First-principles data

[LDA] Cs2CdPbF6 (No. 225), superlattice period 1 + 1: computed band gap = 3.35 eV
[HSE06@PBE] Na2SiO3 (Cmc21): computed band gap = 5.93 eV
[r2SCANh] InGaSb2 (No. 156), superlattice period 1 + 1: computed band gap = 0.20 eV [experimental value: Ga0.5In0.5Sb (alloy, F-43m): band gap 0.34 eV]
[HSE06@PBE] MoTe2, sheet, two layers, turned 180°, Te over a hollow: computed band gap = 1.49 eV